Formula & Space group & Case & Theory & Remark & ⁶⁷Zn quadrupolar coupling constant C$_{Q}$ [MHz] & Integrated spin magnetization in the atom's Voronoi volume [electrons] \\
\hline
wurtzite ZnO & P63mc & Cu on Zn's site next to a vacancy of O, charge 0, spin 1/2, about Cs symmetry, nucleus: Zn with 3 O at 2.01 Å, 3.03 Å from the atom with the most spin, mean of 2 alike & DD-PBE0 on HSE06 geometries & this charge is never the stable one & 3.45 & -0.003 \\